| formula | case | method | remark | Si–Cl distance in the transition state, breaking bond [angstrom] | magnitude of the TS imaginary frequency with the slab atoms held fixed [cm^-1] | net charge on the adsorbate at the saddle point (Bader partitioning) [e] | zero-point vibrational energy correction to the forward reaction barrier [eV] |
|---|---|---|---|---|---|---|---|
| SiCl3CH3* → SiCl2CH3* + Cl* on Co/Si-terminated CoSi2(110) | - | rev-vdW-DF2 | - | 2.32 | 31 | -0.35 | -0.03 |
| the reaction Si2Cl6* → SiCl2SiCl3* + Cl* on Si-terminated TaSi2(10-12) precovered with 6.5 Br per nm² | 1.53 nm² cell | rev-vdW-DF2 | the barrier may be too high, as the path starts above the reactants' lowest state; the layer rearranges into a higher form than its reference, and a lower one may exist; DFT didn't follow the whole path | 2.16 | 82 | -0.32 | -0.02 |
| elementary step SiHCl3* → SiHCl2* + Cl* on the Si termination of tetragonal MoSi2(112) at 5.6 nm⁻² I precoverage | 1.24 nm² cell | rev-vdW-DF2 | the barrier may be too high, as the path starts above the reactants' lowest state; the surface itself rearranges; the layer rearranges into a higher form than its reference, and a lower one may exist; the search may have missed a lower arrangement of the layer | 2.45 | 110 | -0.49 | -0.04 |